Calculated properties

LAK on r2SCAN geometries run on a-InGaZnO4 (cooling rate 3 K/ps), In atom (neighbours O at 2.04, 2.08, 2.17, 2.17 and 2.32 Å; nearest metal In at 3.15 Å; 4.93 Å from the defect) at an O vacancy (charge +1; the missing O was bonded to 1 In, 1 Ga and 2 Zn; nearest metals Zn at 1.9 Å, Ga at 2.0 Å, In at 2.5 Å, Zn at 2.9 Å and Ga at 3.7 Å) (remark: a learned potential made the glass; this form is never the stable one in HSE06) finished: s-orbital spin population in the atom's PAW sphere = 0.004 electrons, p spin population ρ_p inside the atom's PAW sphere = 0.003 electrons, d-orbital spin population in the atom's PAW sphere = 0.001 electrons